Calculated properties

With transition-state theory on optB88-vdW//r2SCAN+rVV10 (no better than guessing on published processes), we obtain for the initial uptake of RuO4 after the inhibitor 1,3-dimethylimidazol-2-ylidene (100 Pa; a full layer wherever it stays) on bare TiN(100) versus amorphous Si3N4 with 4.3 NH2 and 4.3 NH per nm² (precursor at 10 Pa) (remark: r2SCAN+rVV10 missed its lab check on sticking probabilities; first steps on ideal surfaces, not a film's selectivity; one patch of a glass that a learned potential made; the slab has a lower form; this approach missed its lab check on selectivity; uptake on TiN(100) is rough) a log10 of the uptake rate on TiN(100) over that on Si$_{3}$N$_{4}$ at 150 °C of 7.9 and a log10 of the uptake rate on TiN(100) over that on Si$_{3}$N$_{4}$ at 250 °C of 7.3.